Crystal & Space group & System & Method & Remark & Result \\
\hline
Si2GeO6 & C222 & biaxial ε∥ = +1%, (001) plane & SevenNet-0+D3(BJ) (machine-learned potential) & - & strain-induced change in total energy 1.033 meV/atom; avg. in-plane stress (+ = tension) 1.124 GPa \\
W2PtNi & Pmmm & +1.5% biaxial strain in the (001) plane & PBE & doubtful & strain-induced change in total energy 11.53 meV/atom \\
YScSi2O7 & C2 & biaxial ε∥ = -1%, (001) plane & CHGNet 0.3.0 (machine-learned potential) & - & strain-induced change in total energy 1.421 meV/atom; avg. in-plane stress (+ = tension) -1.792 GPa \\
ordered ZnS0.5Se0.5 & P3m1 & +4.5% biaxial (0001) strain at constant perpendicular cell length & LDA & - & strain-induced change in total energy 42.83 meV/atom; avg. in-plane stress (+ = tension) 6.787 GPa \\
Ta3S4 & C2/m & under uniaxial strain of -2% in the [100] direction & PET-OMat-S (machine-learned potential) & - & strain-induced change in total energy 2.982 meV/atom; σ (uniaxial, tension positive) -2.711 GPa \\
In2GaS3 & Immm & biaxial ε∥ = -0.75%, (001) plane & PET-OMat-S (machine-learned potential) & - & strain-induced change in total energy 0.654 meV/atom; avg. in-plane stress (+ = tension) -0.653 GPa \\
ZrSnO4 & Cmmm & -1% biaxial strain in the (010) plane & MACE-MPA-0 (machine-learned potential) & - & strain-induced change in total energy 4.147 meV/atom; avg. in-plane stress (+ = tension) -5.175 GPa \\
In2GaAl3P6 & P-4m2 & -3% biaxial (110) strain at constant perpendicular cell length & PET-OMat-S (machine-learned potential) & - & strain-induced change in total energy 22.17 meV/atom; avg. in-plane stress (+ = tension) -5.581 GPa \\
ordered Mg0.5Zn0.5O & P3m1 & biaxial ε∥ = +1%, (0001) plane & rigid-ion Morse (force field) & - & strain-induced change in total energy 1.051 meV/atom; avg. in-plane stress (+ = tension) 1.353 GPa \\
Se & P3121 & +1.5% uniaxial strain along [0001] & MACE-MPA-0+D3(BJ) (machine-learned potential) & doubtful: it relaxed to a cell whose proportions differ from the given one's by over 8% & strain-induced change in total energy 0.596 meV/atom; σ (uniaxial, tension positive) 0.446 GPa \\
TiGe3O8 & C2/m & biaxial ε∥ = +1%, (010) plane & rigid-ion Morse (force field) & - & strain-induced change in total energy 2.771 meV/atom; avg. in-plane stress (+ = tension) 4.493 GPa \\
ordered K0.5Na0.5F & R-3m & [11-20], [0001] shear strain component = +2.25% & PBEsol & - & strain-induced change in total energy 0.684 meV/atom; shear stress τ 0.626 GPa \\